Calculated properties

Within HSE06, CaGa2N2 in No. 58 is found to have a complexity factor of the holes in HSE06 of 2.3, a hole mass in HSE06, in the lightest direction of 0.28 mₑ, a hole mass in HSE06, in the heaviest direction of 0.96 mₑ, a least vertical distance from the holes' band to the next, near its edge, in HSE06 of 1.39 eV, an assured complexity factor of the holes in HSE06 of 2.3 and an assured density-of-states mass of the holes in HSE06 of 0.80 mₑ. rock-salt NaH was studied in HSE06, where its complexity factor of the holes in HSE06 equals 8.0, its hole mass in HSE06, in the lightest direction equals 1.43 mₑ, its hole mass in HSE06, in the heaviest direction equals 1.43 mₑ, its assured complexity factor of the holes in HSE06 equals 8.0 and its assured density-of-states mass of the holes in HSE06 equals 5.73 mₑ. Ag2MgGeO4 in No. 82 was studied in HSE06, where its complexity factor of the holes in HSE06 equals 4.2, its hole mass in HSE06, in the lightest direction equals 2.23 mₑ, its hole mass in HSE06, in the heaviest direction equals 49.47 mₑ, its least vertical distance from the holes' band to the next, near its edge, in HSE06 equals 0.13 eV, its assured complexity factor of the holes in HSE06 equals 4.0 and its assured density-of-states mass of the holes in HSE06 equals 6.94 mₑ. Within HSE06, KTaO2 in No. 160 is found to have a complexity factor of the holes in HSE06 of 1.0, a hole mass in HSE06, in the lightest direction of 0.52 mₑ, a hole mass in HSE06, in the heaviest direction of 0.94 mₑ, an assured complexity factor of the holes in HSE06 of 1.0 and an assured density-of-states mass of the holes in HSE06 of 0.60 mₑ. Sr3PbO4 in No. 160 was studied in HSE06, where its complexity factor of the holes in HSE06 equals 1.5, its hole mass in HSE06, in the lightest direction equals 0.34 mₑ, its hole mass in HSE06, in the heaviest direction equals 0.60 mₑ, its least vertical distance from the holes' band to the next, near its edge, in HSE06 equals 2.61 eV, its assured complexity factor of the holes in HSE06 equals 1.5 and its assured density-of-states mass of the holes in HSE06 equals 0.63 mₑ. Within HSE06, β-AgBiSe2 is found to have a complexity factor of the holes in HSE06 of 11.9, a hole mass in HSE06, in the lightest direction of 0.23 mₑ, a hole mass in HSE06, in the heaviest direction of 0.27 mₑ, a least vertical distance from the holes' band to the next, near its edge, in HSE06 of 0.61 eV, an assured complexity factor of the holes in HSE06 of 11.8 and an assured density-of-states mass of the holes in HSE06 of 1.26 mₑ. Within HSE06, MgAs2 in I4122 is found to have a complexity factor of the holes in HSE06 of 1.1, a hole mass in HSE06, in the lightest direction of 0.23 mₑ, a hole mass in HSE06, in the heaviest direction of 0.70 mₑ, a least vertical distance from the holes' band to the next, near its edge, in HSE06 of 0.50 eV, an assured complexity factor of the holes in HSE06 of 1.1 and an assured density-of-states mass of the holes in HSE06 of 0.43 mₑ. cubic GeTe was studied in HSE06, where its complexity factor of the holes in HSE06 equals 9.1, its hole mass in HSE06, in the lightest direction equals 0.04 mₑ, its hole mass in HSE06, in the heaviest direction equals 0.04 mₑ, its least vertical distance from the holes' band to the next, near its edge, in HSE06 equals 1.33 eV, its assured complexity factor of the holes in HSE06 equals 8.9 and its assured density-of-states mass of the holes in HSE06 equals 0.14 mₑ. LiCa2SbO in No. 123 was studied in HSE06, where its complexity factor of the holes in HSE06 equals 1.9, its hole mass in HSE06, in the lightest direction equals 0.07 mₑ, its hole mass in HSE06, in the heaviest direction equals 0.57 mₑ, its least vertical distance from the holes' band to the next, near its edge, in HSE06 equals 0.50 eV, its assured complexity factor of the holes in HSE06 equals 1.9 and its assured density-of-states mass of the holes in HSE06 equals 0.27 mₑ. Within HSE06, AlSiP in No. 156 is found to have a complexity factor of the holes in HSE06 of 2.0, a hole mass in HSE06, in the lightest direction of 0.41 mₑ, a hole mass in HSE06, in the heaviest direction of 3.82 mₑ, a least vertical distance from the holes' band to the next, near its edge, in HSE06 of 0.03 eV, an assured complexity factor of the holes in HSE06 of 2.0 and an assured density-of-states mass of the holes in HSE06 of 0.91 mₑ. Within HSE06, NbV3O10 in No. 115 is found to have a complexity factor of the holes in HSE06 of 1.0, a hole mass in HSE06, in the lightest direction of 2.10 mₑ, a hole mass in HSE06, in the heaviest direction of 3.03 mₑ, a least vertical distance from the holes' band to the next, near its edge, in HSE06 of 0.75 eV, an assured complexity factor of the holes in HSE06 of 1.0 and an assured density-of-states mass of the holes in HSE06 of 2.28 mₑ. Within HSE06, wurtzite GaN in No. 186 is found to have a complexity factor of the holes in HSE06 of 1.7, a hole mass in HSE06, in the lightest direction of 1.46 mₑ, a hole mass in HSE06, in the heaviest direction of 1.53 mₑ, a least vertical distance from the holes' band to the next, near its edge, in HSE06 of 0.01 eV, an assured complexity factor of the holes in HSE06 of 1.7 and an assured density-of-states mass of the holes in HSE06 of 2.07 mₑ. Within HSE06, PaNb3O10 in No. 191 is found to have a complexity factor of the holes in HSE06 of 1.9, a hole mass in HSE06, in the lightest direction of 1.37 mₑ, a hole mass in HSE06, in the heaviest direction of 3.52 mₑ, a least vertical distance from the holes' band to the next, near its edge, in HSE06 of 0.01 eV, an assured complexity factor of the holes in HSE06 of 1.9 and an assured density-of-states mass of the holes in HSE06 of 3.60 mₑ. Within HSE06, Tl2CaS2 in R-3m is found to have a complexity factor of the holes in HSE06 of 1.3, a hole mass in HSE06, in the lightest direction of 0.17 mₑ, a hole mass in HSE06, in the heaviest direction of 0.68 mₑ, a least vertical distance from the holes' band to the next, near its edge, in HSE06 of 1.29 eV, an assured complexity factor of the holes in HSE06 of 1.3 and an assured density-of-states mass of the holes in HSE06 of 0.41 mₑ. Within HSE06, α-HgI2 (carriers: both) is found to have a complexity factor of the holes in HSE06 of 0.8, an assured complexity factor of the holes in HSE06 of 0.8, a least vertical distance from the holes' band to the next, near its edge, in HSE06 of 0.20 eV and a mean mass of the heavier carrier in HSE06 of 0.63 mₑ. CrAlP in No. 107 was studied in HSE06, where its complexity factor of the holes in HSE06 equals 3.5, its hole mass in HSE06, in the lightest direction equals 0.46 mₑ, its hole mass in HSE06, in the heaviest direction equals 32.98 mₑ, its least vertical distance from the holes' band to the next, near its edge, in HSE06 equals 1.11 eV, its assured complexity factor of the holes in HSE06 equals 2.6 and its assured density-of-states mass of the holes in HSE06 equals 1.24 mₑ.